polycrystalline L12 Al3Sc interconnect line with no liner, aspect ratio 2, 295 K, diffuse walls, grain length = line width / r²SCAN + a Boltzmann-Landauer line model (remark: not checked against measurements; some of the line model's inputs missed their lab checks; the grain boundaries' resistance may depend on the cell) / total resistivity of the metal filling a 8 nm wide trench 41.2 μΩ-cm / total resistivity of the metal filling a 10 nm wide trench 34.2 μΩ-cm / total resistivity of the metal filling a 15 nm wide trench 24.8 μΩ-cm / total resistivity of the metal filling a 20 nm wide trench 20.1 μΩ-cm / total resistivity of the metal filling a 50 nm wide trench 11.6 μΩ-cm